Formula & Symmetry & Functional & Remark & E$_{f}$ [eV per atom] \\
\hline
Au2CuClBr2 & P3m1 & r2SCAN+D3(BJ) & doubtful: it includes the strain energy of another functional's geometry & -0.07 \\
Ba2ZrSnO6 & P4/mmm & PBE & doubtful: it includes the strain energy of another functional's geometry & -2.81 \\
LiBeBi & P6$_{3}$/mmc & PBE & - & 0.02 \\
LaFeO$_{2}$S & P4/mmm & PBE & - & -1.71 \\